{"compound": "(Mg, Ge) co-doped layered hexagonal GaN with 8.33% Mg and 8.33% Ge on the cation sites, layers held flat", "system": "0 GPa, Ga40Mg4Ge4N48 quasirandom supercell, single configuration", "method": "r2SCAN+rVV10", "ECN(N)": 3.7, "mean N bond length [angstrom]": 1.952}
{"compound": "layered hexagonal (held flat) AlN with B on 4.17% of the cation sites and La on 4.17% of the cation sites", "system": "stress-free, one quasi-random Al44B2La2N48 cell", "method": "r2SCAN+rVV10", "ECN(N)": 4.0, "mean N bond length [angstrom]": 1.901}